Calculated properties

| formula | system | method | remark | result |
|---|---|---|---|---|
| p(2×2)-reconstructed clean Si(100) with buckled dimers | one impact of a neutral 25 eV Xe atom, perpendicular impact, aimed 1.79 Å laterally from a surface Si atom at the very top and 0.84 Å from a deeper Si atom 1.4 Å beneath the top, 0 K slab | r²SCAN+rVV10 on r²SCAN geometries | not checked against measurements; a longer run might end differently; not converged with the k-mesh; one trajectory, not a mean | net energy change of the relaxed slab plus any departed species at rest, relative to the pristine slab and the free projectile 5.28 eV |
| chlorinated monoclinic HfO2(-111) with 2.3 terminal and 6.9 bridging Cl per nm² | one impact of a neutral 50 eV Ar atom, θi = 0°, b = 0.48 Å from Cl at +1.1 Å and 1.72 Å from Hf at −0.6 Å relative to the top, T_slab = 0 K | r2SCAN | not checked against measurements; one trajectory, not a mean | net energy change of the relaxed slab plus any departed species at rest, relative to the pristine slab and the free projectile 2.12 eV |
| bare W(100) | one impact of a neutral 15 eV He atom, incident along the normal, on a line that passes 1.18 Å from W at the top and 1.37 Å from W 1.5 Å below the top, slab at 0 K | r²SCAN+rVV10 on r²SCAN geometries | not checked against measurements; a longer run might end differently; one trajectory, not a mean; too near zero to tell its sign | lasting energy change of the relaxed slab holding the He and whatever left it, at rest, relative to the untouched slab and the free projectile 0.37 eV |